Computed values

When Pd₃Se₄ (Fd3̄m) (fixed Mn₃Se₄ cell) is calculated with HSE12s, the theoretical band gap is 0.00 eV.

When C12H4F4I2O2 (P-1) is calculated with optPBE-vdW (remark: doubtful: the cell isn't fully relaxed), the theoretical band gap is 0.91 eV.

When ordered HfS₀.₅Se₀.₅Te (Pmm2) is calculated with PBEsol+SOC, the theoretical band gap is 0.00 eV.

We ran HISS on BaZn2 (Imma) and found that its theoretical band gap is 0.00 eV.

We ran GGA-PBEsol on PdCoIn₄ (P4/mmm) and found that its theoretical band gap is 0.00 eV.

When InGa₆P₃As₄ (R3m) (biaxially strained by +2% in the (0001) plane) is calculated with GGA-PBEsol, the theoretical band gap is 0.44 eV.

We ran HSE on Sr₂WTiO₆ (C2/m) (ε = -2.4% along [100], all other strain components zero) and found that its theoretical band gap is 0.00 eV.

When Ba₄Zn₆AlTlSn₈ (I4̄2m) is calculated with GGA-PBEsol, the theoretical band gap is 0.00 eV.

When K2AuCuSe2 (C2/m) (-0.75% biaxial strain in the (010) plane) is calculated with HSE, the theoretical band gap is 2.30 eV.

When Fe6GaIn (P4/mmm) is calculated with WC, the theoretical band gap is 0.00 eV.

When TeSeO₄ (Ima2) (biaxially strained by -1.5% in the (100) plane) is calculated with HSE, the theoretical band gap is 4.04 eV.

We ran GGA-PBEsol on TbPtP (F4̄3m) and found that its theoretical band gap is 0.00 eV.